{"formula": "β-Si3N4(0001) with 6.0 OH and 6.0 NH per nm²", "case": "N atom (in C11H24N3Zr; bonded to 2 C and Zr; N-C 1.45 Å, N-Zr 2.06 Å) of reacted ZrCp(NMe2)3 (turned into C11H24N3Zr (with H from the slab, on O)), coverage 0.67 per nm²", "xc": "r²SCAN ΔSCF on r²SCAN+rVV10 geometries", "remark": "its lab check passed, but had no case like this; the surface is metastable, as it has a lower form; other products may be lower", "binding energy Eb of the nitrogen 1s level with respect to the vacuum level of the surface without adsorbates (calibrated to one measured line) [eV]": 402.82, "N 1s binding energy shift relative to the substrate peak [eV]": 0.00, "initial-state term of ΔEB(N 1s) relative to the substrate line [eV]": -0.08, "N 1s XPS shift due to final-state effects, measured from the substrate's own peak [eV]": 0.08}
{"formula": "pristine AlN(10-10)", "case": "surface N atom (bonded to 3 Al, and to Al of the adsorbate; level with the adsorbate-free surface's top heavy atom) beside intact adsorbed AlEt3, at a coverage of 1.08/nm²", "xc": "PBEsol ΔSCF on r²SCAN+rVV10 geometries", "remark": "its lab check passed, but had no case like this; partly dissociated, with a bond stretched by over 18%; at best metastable, as a reacted form is lower", "binding energy Eb of the nitrogen 1s level with respect to the vacuum level of the surface without adsorbates (calibrated to one measured line) [eV]": 401.34, "N 1s binding energy shift relative to the substrate peak [eV]": -0.01}
{"formula": "bare (-111) surface of monoclinic HfO2", "case": "N atom (in C6H4N3; bonded to 2 N, and to Hf of the surface) of reacted benzotriazole (split into C6H4N3 (on Hf) and H (on O)), at a coverage of 0.76/nm²", "xc": "HSE06 ΔSCF on r²SCAN+rVV10 geometries", "remark": "its lab check passed, but had no case like this; other products may be lower", "binding energy Eb of the nitrogen 1s level with respect to the vacuum level of the surface without adsorbates (calibrated to one measured line) [eV]": 405.36}
{"formula": "bare NiSi(010), in the setting Pnma, whose b is the shortest axis", "case": "N atom (bonded to 2 H and C, and to Si of the surface) of intact adsorbed tBuNH2, coverage 0.89 per nm²", "xc": "PBEsol ΔSCF on r²SCAN+rVV10 geometries", "remark": "its lab check passed, but had no case like this; the thin slab distorts; the surface is metastable, as it has a lower form", "BE(N 1s) relative to the Fermi edge with single-line experimental calibration [eV]": 400.56}
{"formula": "α-cristobalite SiO2(101) slab terminated by 2.4 Me3SiO and 2.4 OH groups per nm² of surface", "case": "N atom (in a molecule with no bond to the surface; bonded to N and C) of intact adsorbed benzotriazole, at a coverage of 0.61/nm²", "xc": "r²SCAN ΔSCF on r²SCAN+rVV10 geometries", "remark": "its lab check passed, but had no case like this; one of several forms of this termination", "binding energy Eb of the nitrogen 1s level with respect to the vacuum level of the surface without adsorbates (calibrated to one measured line) [eV]": 404.54}